At the r2SCAN with half a core hole level, an O atom (neighbours Ga at 1.81 Å (which has 4 O), In at 2.12 Å (5 O), In at 2.12 Å (6 O)) in non-crystalline In-Ga oxide of metal composition In:Ga = 1:1 (defect-free, quenched sample 2, rearranged to a lower form, 1 eV broadening, energy scale calibrated to ZnO's measured peak) (remark: such values missed their lab check; a learned potential made the glass) shows an onset of the O K-edge absorption (where the cross-section reaches 0.25 Mb) of 531.87 eV, a centroid of the O K-edge absorption (over 528 to 548 eV) of 539.01 eV, a peak energy of the O K-edge absorption (1st of 4 peaks) of 534.8 eV, a peak energy of the O K-edge absorption (2nd of 4 peaks) of 537.3 eV, a peak energy of the O K-edge absorption (3rd of 4 peaks) of 542.8 eV and a peak energy of the O K-edge absorption (4th of 4 peaks) of 546.9 eV.